At the DFT (PBE) level, a (100)-oriented Fe2Ru surface [Fmmm] (d_slab = 5.7 Å) shows a DOS near E_F (about ±0.2 eV) of 1.112 states/eV per atom, a spin polarisation near the Fermi level of -5.40 % and a largest local spin magnetic moment μ_spin of 2.793 μB.

At the HSE06@PBE level, an isolated sheet of InSbSe3 [R3m] (1 monolayer) (remark: doubtful) shows an IP of 5.98 eV.

At the DFT (PBEsol) level, a (11-20)-oriented Al2PAs surface [R3m] (d_slab = 6.0 Å) shows an IP of 5.46 eV.

According to r2SCAN meta-GGA, a sheet of TiW3Te6S2 (remark: doubtful) has a work function of 4.76 eV.

At the DFT (PBEsol) level, Bi substituting for W (site 1 of 2) in WN [P63/mmc] (6.25% Bi) (remark: doubtful: differences from other cells or methods may come from unequal k-meshes, smearings or other settings) shows a DOS near E_F (about ±0.4 eV) of 0.358 states/eV per atom.

According to DFT (PBE), the (010) surface of BaAu2PbO4 [C2/m] (3.8 Å film) has a surface formation energy of 0.29 J m⁻².

According to MACE-MPA-0 (machine-learned potential), B substituting for Si in WSiC2 [R3m] (1 in 7) has a substitution energy of 1.03 eV.

At the DFT (PBEsol) level, a (11-20)-oriented MgS2 surface [R-3m] (d_slab = 9.8 Å) shows a surface formation energy of 0.65 J m⁻².

According to r2SCAN meta-GGA, Bi substituting for Te (site 2 of 4) in MgCd4STe4 [Cm] (1 in 20) has a calculated maximum bandgap in the neighbourhood of the Fermi energy of 1.036 eV and a calculated gap between the highest occupied and lowest unoccupied levels of 0.000 eV.

At the PET-OMAD-S+D3(BJ) (machine-learned potential) level, GaInSeTe [R3m] shows a formation energy of -0.29 eV per atom.

According to DFT (PBEsol), the (010) surface of CoNiCu [Imm2] (8.8 Å film) has a DOS near E_F (about ±0.2 eV) of 1.220 states/eV per atom, a spin polarisation near the Fermi level of -75.18 % and a largest local spin magnetic moment μ_spin of 1.836 μB.

At the DFT-LDA level, an isolated sheet of ZnPbO2 [P4mm] (3-layer slab) (remark: doubtful) shows an EA of 4.20 eV.

At the DFT (PBEsol) level, YLaLu2B16 [Pm] shows a La–neighbour distance averaged over the 18 closest atoms of 2.831 angstrom and an Y–neighbour distance averaged over the 18 closest atoms of 2.810 angstrom.

According to r2SCAN+D3(BJ), SnCuO2 [P4mm] has a DOS near E_F (about ±0.2 eV) of 0.240 states/eV per atom and a ⟨v_F⟩ of 5.087 10⁵ m/s.

At the DFT (PBE) level, a (110)-oriented cubic LaOF surface [F-43m] (d_slab = 10.2 Å) shows an IP of 4.72 eV.

At the DFT-LDA level, the (100) surface of GeSiO4 [Pmn21] (7.0 Å film) shows an IP of 7.19 eV.